{"compound": "Cu replacing Si at the (101) twin boundary in NiSi with the MnP structure", "system": "1.01 nm² per solute atom", "method": "RPBE", "remark": "not checked against measurements", "segregation energy at the most stable site, relative to a substitutional site in bulk NiSi (negative = favorable segregation) [eV]": -0.12}